Calculated properties

Zr2Al (Cmmm) by r²SCAN → mass density 5.67 g/cm³, energy above the convex hull of competing phases 74 meV per atom, cohesion energy 5.32 eV/atom, N(E_F) 0.86 per eV per atom [observed: Zr2Al (phase not stated): density 5.654 g/cm³ (X-ray density)]
BaBe3O4 (P-62c) by r²SCAN → mass density 4.38 g/cm³, energy above the convex hull of competing phases -8 meV per atom, cohesion energy 6.03 eV/atom
Hg2OBr (#15) by r2SCAN+D4 → mass density 9.59 g/cm³, energy above the convex hull of competing phases 14 meV per atom
LiSr5Si2Bi (#62) by r²SCAN → mass density 4.02 g/cm³, cohesion energy 3.07 eV/atom
LaCu2B2C (#139) by r²SCAN → mass density 6.60 g/cm³, energy above the convex hull of competing phases 118 meV per atom, cohesion energy 5.56 eV/atom, N(E_F) 0.33 per eV per atom
RbClO4 (Pnma) by r2SCAN+rVV10 → mass density 3.21 g/cm³, energy above the convex hull of competing phases 0 meV per atom, cohesion energy 3.06 eV/atom [observed: density 3.014 g/cm³ (orthorhombic, single crystal)]
Hf2FeBe (#225) by r²SCAN → mass density 11.14 g/cm³, energy above the convex hull of competing phases 82 meV per atom, cohesion energy 5.39 eV/atom, N(E_F) 0.45 per eV per atom
Ta5B3C (#193) by r²SCAN → mass density 14.33 g/cm³, energy above the convex hull of competing phases 282 meV per atom, cohesion energy 7.87 eV/atom, N(E_F) 0.20 per eV per atom
ScAgSn (#62) by r²SCAN → mass density 7.02 g/cm³, energy above the convex hull of competing phases 20 meV per atom, cohesion energy 3.87 eV/atom, N(E_F) 0.15 per eV per atom
Li13Si3 (#221) by GGA-PBE → mass density 1.17 g/cm³, energy above the convex hull of competing phases 32 meV per atom, cohesion energy 2.34 eV/atom, N(E_F) 0.28 per eV per atom
CeOF2 (#14), no spin by r²SCAN → mass density 6.31 g/cm³, cohesion energy 6.03 eV/atom
LiCaSiB7 (Pmc21) by r²SCAN → mass density 2.22 g/cm³, cohesion energy 5.45 eV/atom, N(E_F) 0.10 per eV per atom
Li2Mg4GeAs2 (#164) by r²SCAN → mass density 3.02 g/cm³, energy above the convex hull of competing phases 10 meV per atom, cohesion energy 2.88 eV/atom
CaY2C (P63/mmc) by r²SCAN → mass density 3.47 g/cm³, cohesion energy 4.75 eV/atom, N(E_F) 0.822 per eV per atom
Mg(BF4)2 (#12) by r2SCAN+rVV10 → mass density 2.71 g/cm³, energy above the convex hull of competing phases -45 meV per atom, cohesion energy 5.27 eV/atom
Th (#225) by r²SCAN → mass density 12.04 g/cm³, energy above the convex hull of competing phases -3 meV per atom, cohesion energy 5.94 eV/atom, N(E_F) 1.16 per eV per atom [observed: density 11.68 g/cm³ (single crystal, 340 K), cohesive energy 136.6 kcal/mol (enthalpy of atomisation at 298 K)]